First-principles data

Ga1 Re5 (Cmmm); GGA-PBEsol; formation energy per atom: 0.2 eV/atom
Cd2 S3 Se1 Zn2 (Cmm2), ε_[010] = +2.4%, uniaxial; r²SCAN (remark: without LO-TO splitting); maximum zone-center phonon frequency (no LO-TO splitting): 291 cm⁻¹
Ti5W (P-1); HSE; formation energy per atom: 0.0 eV/atom
Cu2 Ga1 Ti1 (P4/mmm); PET-MAD-S 1.6 (machine-learned potential); elastic-constant Debye temperature T_D: 337.3 K
Pb2Ge2STe3 (R3m); RS-DDH; calculated minimum direct band gap: 0.994 eV
Ca1 Cl3 P1 Zn2 (Pm); r²SCAN; mean radius of the first coordination shell around the chlorine site: 2.525 Å
La1 Rh2 Zn3 (P6/mmm), ε_[1-100] = +1%, uniaxial; GGA-PBEsol; lowest zone-center optical phonon frequency (negative if imaginary): 85.68 cm⁻¹
Y2Rh3Ge (R-3m); BEEF-vdW; atomic volume: 18 A^3/atom
Cu1 Pt2 Ta1 (Pmmm); HSE; K_0: 242 GPa
Zn4Cd2Te5Se (Cm); BLYP; calculated energy band gap: 0.6 eV
Cd3HgSTe3 (P3m1); Stillinger-Weber (force field); atomic volume: 31 A^3/atom
Sc2 Se2 Te1 (Immm); OFR2 (remark: doubtful: it includes the strain energy of another functional's geometry); formation energy per atom: -1.6 eV/atom
Hf3 Pt1 Ru2 (P4/mmm); GGA-PBEsol; lowest zone-center optical phonon frequency (negative if imaginary): 58.34 cm⁻¹
chi-WCo3, (10-10) plane strained biaxially by -1.5%; r²SCAN; calculated energy band gap: 0.0 eV
Mo3 Nb1 Ta1 W1 (Pm); WC (remark: doubtful: it includes the strain energy of another functional's geometry); formation energy per atom: -0.1 eV/atom
YPd2In (Fm-3m); HSE; atomic volume: 19 A^3/atom